Calculated properties

Al2In3P5 (No. 12) by GAM (remark: doubtful: it includes the strain energy of another functional's geometry) -> formation energy 0.44 eV atom⁻¹
Rb2In2PbSn (P4mm) by TM (remark: doubtful: it includes the strain energy of another functional's geometry) -> formation energy -0.21 eV atom⁻¹
MgLaNi2Ga2 (P-3m1) by LDA -> formation energy -0.50 eV atom⁻¹
Sn2Ni4Ir2C (No. 123) by r2SCAN -> formation energy -0.04 eV atom⁻¹
Ga2Ni2ScSr (No. 164) by PBEsol -> formation energy -0.52 eV atom⁻¹
ZrSc5Ru8In2 (P2/m) by r2SCAN -> formation energy -0.51 eV atom⁻¹
Al5Pt2Ti (No. 139) by vdW-DF-C09 -> formation energy -0.67 eV atom⁻¹
ZnTl2F4 (No. 139) by r2SCAN -> formation energy -2.23 eV atom⁻¹
Ir2Pd3RuSi3 (No. 46) by TM (remark: doubtful: it includes the strain energy of another functional's geometry) -> formation energy -0.54 eV atom⁻¹
AgFe4Hf (No. 216) by LDA -> formation energy -0.14 eV atom⁻¹
Pd5Cu4 (I4/mmm) by r2SCAN+SOC (remark: doubtful: it includes the strain energy of another functional's geometry) -> formation energy -0.09 eV atom⁻¹
Au2CoSn (F-43m) by optB88-vdW (remark: doubtful: it includes the strain energy of another functional's geometry) -> formation energy 0.27 eV atom⁻¹
MnAg2SiSSe3 (No. 8) by LDA (remark: doubtful: it includes the strain energy of another functional's geometry) -> formation energy -0.18 eV atom⁻¹
RhCa8 (No. 225) by r2SCAN -> formation energy -0.14 eV atom⁻¹
Ga2PdIr2MnTi2 (No. 115) by PBEsol -> formation energy -0.70 eV atom⁻¹
HgV (No. 166) by r2SCAN (remark: not the ground state; doubtful: it relaxed to a cell whose proportions differ from the given one's by over 8%) -> formation energy 0.34 eV atom⁻¹